monoclinic HfTi2Ni3PdAs4 (No. 6)
functional: r2SCAN meta-GGA
Drude plasma energy ħΩ_p: 0.85 eV
root mean square (RMS) electron velocity on the Fermi surface: 1.67 ×10⁵ m/s
bulk resistivity × electron mean free path: 124 ×10⁻¹⁶ Ω m²
minimum plasma frequency: 0.60 eV
ω_p,max: 1.06 eV
resistivity scaling figure of merit ρλ for the best axis: 83.3 ×10⁻¹⁶ Ω m²

tetragonal LaRhPdSb2 (No. 129)
functional: r2SCAN meta-GGA
Drude plasma energy ħΩ_p: 4.17 eV
root mean square (RMS) electron velocity on the Fermi surface: 5.92 ×10⁵ m/s
bulk resistivity × electron mean free path: 18.2 ×10⁻¹⁶ Ω m²
minimum plasma frequency: 2.73 eV
ω_p,max: 4.72 eV
resistivity scaling figure of merit ρλ for the best axis: 14.4 ×10⁻¹⁶ Ω m²

tetragonal Ca2Au4ZnGe3 (No. 115)
functional: r2SCAN meta-GGA
Drude plasma energy ħΩ_p: 5.18 eV
root mean square (RMS) electron velocity on the Fermi surface: 7.58 ×10⁵ m/s
bulk resistivity × electron mean free path: 14.4 ×10⁻¹⁶ Ω m²
minimum plasma frequency: 4.95 eV
ω_p,max: 5.30 eV
resistivity scaling figure of merit ρλ for the best axis: 13.1 ×10⁻¹⁶ Ω m²

Hf6ZnBi2 (P-62m)
functional: r2SCAN meta-GGA
Drude plasma energy ħΩ_p: 2.72 eV
root mean square (RMS) electron velocity on the Fermi surface: 3.93 ×10⁵ m/s
bulk resistivity × electron mean free path: 26.3 ×10⁻¹⁶ Ω m²
minimum plasma frequency: 1.72 eV
ω_p,max: 4.03 eV
resistivity scaling figure of merit ρλ for the best axis: 11.8 ×10⁻¹⁶ Ω m²

Ba2MgAg6Al (R-3m)
functional: r2SCAN meta-GGA
Drude plasma energy ħΩ_p: 3.55 eV
root mean square (RMS) electron velocity on the Fermi surface: 5.06 ×10⁵ m/s
bulk resistivity × electron mean free path: 21.2 ×10⁻¹⁶ Ω m²
minimum plasma frequency: 2.84 eV
ω_p,max: 3.85 eV
resistivity scaling figure of merit ρλ for the best axis: 18.4 ×10⁻¹⁶ Ω m²

monoclinic La8AuZn2 (No. 12)
functional: r2SCAN meta-GGA
Drude plasma energy ħΩ_p: 2.32 eV
root mean square (RMS) electron velocity on the Fermi surface: 2.79 ×10⁵ m/s
bulk resistivity × electron mean free path: 27.3 ×10⁻¹⁶ Ω m²
minimum plasma frequency: 2.03 eV
ω_p,max: 2.56 eV
resistivity scaling figure of merit ρλ for the best axis: 22.5 ×10⁻¹⁶ Ω m²

Zr2NiSn (P21/m)
functional: r2SCAN meta-GGA
Drude plasma energy ħΩ_p: 3.44 eV
root mean square (RMS) electron velocity on the Fermi surface: 3.58 ×10⁵ m/s
bulk resistivity × electron mean free path: 15.8 ×10⁻¹⁶ Ω m²
minimum plasma frequency: 2.65 eV
ω_p,max: 4.25 eV
resistivity scaling figure of merit ρλ for the best axis: 10.7 ×10⁻¹⁶ Ω m²

orthorhombic YRh2Si4 (No. 62)
functional: r2SCAN meta-GGA
Drude plasma energy ħΩ_p: 3.34 eV
root mean square (RMS) electron velocity on the Fermi surface: 6.24 ×10⁵ m/s
bulk resistivity × electron mean free path: 28.0 ×10⁻¹⁶ Ω m²
minimum plasma frequency: 1.75 eV
ω_p,max: 5.07 eV
resistivity scaling figure of merit ρλ for the best axis: 12.5 ×10⁻¹⁶ Ω m²

AuZn2Ga8 (C2/m)
functional: r2SCAN meta-GGA
Drude plasma energy ħΩ_p: 5.57 eV
root mean square (RMS) electron velocity on the Fermi surface: 8.87 ×10⁵ m/s
bulk resistivity × electron mean free path: 15.2 ×10⁻¹⁶ Ω m²
minimum plasma frequency: 4.69 eV
ω_p,max: 6.54 eV
resistivity scaling figure of merit ρλ for the best axis: 11.4 ×10⁻¹⁶ Ω m²

triclinic Fe3Zn2 (No. 2)
functional: r2SCAN meta-GGA
Drude plasma energy ħΩ_p: 5.68 eV
root mean square (RMS) electron velocity on the Fermi surface: 6.05 ×10⁵ m/s
bulk resistivity × electron mean free path: 11.9 ×10⁻¹⁶ Ω m²
minimum plasma frequency: 5.44 eV
ω_p,max: 5.86 eV
resistivity scaling figure of merit ρλ for the best axis: 11.1 ×10⁻¹⁶ Ω m²

tetragonal SrCaF5 (No. 123)
functional: r2SCAN meta-GGA
Drude plasma energy ħΩ_p: 0.50 eV
root mean square (RMS) electron velocity on the Fermi surface: 1.11 ×10⁵ m/s
bulk resistivity × electron mean free path: 270 ×10⁻¹⁶ Ω m²
minimum plasma frequency: 0.48 eV
ω_p,max: 0.51 eV
resistivity scaling figure of merit ρλ for the best axis: 257 ×10⁻¹⁶ Ω m²

cubic HfCo4Ir (No. 216)
functional: r2SCAN meta-GGA
Drude plasma energy ħΩ_p: 3.19 eV
root mean square (RMS) electron velocity on the Fermi surface: 2.77 ×10⁵ m/s
bulk resistivity × electron mean free path: 16.3 ×10⁻¹⁶ Ω m²
current spin polarisation P: 64 %